Simulation summary

Calculations on Re4FeOs3 [P-6m2] with r2SCAN, with independent particles yield a film extinction coefficient at 193 nm of 3.00, a thin-film refractive index (n) at λ = 193 nm of 1.35 and a film thickness required to reach an optical density of 3 at 193 nm of 36 nm.
With r2SCAN, with independent particles, we obtain for MgPt6Al [Fm-3m] a film extinction coefficient at 193 nm of 1.69 and a thin-film refractive index (n) at λ = 193 nm of 1.62.
Calculations on PtS [P42/m] with r2SCAN with the gap of HSE06, with independent particles yield a film extinction coefficient at 193 nm of 1.88 and a thin-film refractive index (n) at λ = 193 nm of 2.22.
Calculations on Ge4SiO4Se6 [I-4] with r2SCAN with the gap of HSE06, with independent particles yield a film extinction coefficient at 193 nm of 0.96 and a thin-film refractive index (n) at λ = 193 nm of 2.25.
Calculations on Na3Se4 [Pm] with r2SCAN+rVV10 with the gap of HSE06, with independent particles yield a film extinction coefficient at 193 nm of 1.08 and a thin-film refractive index (n) at λ = 193 nm of 2.24.
With r2SCAN+rVV10 with the gap of HSE06, with independent particles, we obtain for BiInN2 [Pnma] a film extinction coefficient at 193 nm of 1.67 and a thin-film refractive index (n) at λ = 193 nm of 1.96.
Calculations on Ni2CrWO8 [P2] with r2SCAN with the gap of HSE06, with independent particles yield a film extinction coefficient at 193 nm of 1.60 and a thin-film refractive index (n) at λ = 193 nm of 1.91.
With r2SCAN, with independent particles, we obtain for Fe5Ni3 [Cmmm] a film extinction coefficient at 193 nm of 1.58 and a thin-film refractive index (n) at λ = 193 nm of 1.02.